First-principles data

Within RPBE adsorption energies and vibrations in a desorption rate by detailed balance, Pt/Pd/Re(0001), 150 °C is found to have a temperature for thermal desorption of 379 K.

hexagonal YBr2F in P63/mmc was studied in r2SCAN+rVV10, where its formation enthalpy equals -2.9 eV per atom.

Within r²SCAN, rhombohedral Ti(SO3)(SO4) in R3 is found to have a formation enthalpy of -1.9 eV per atom.

O3-NaCrO2 in R-3m was studied in r2SCAN+U, where its computed bandgap equals 3.4 eV.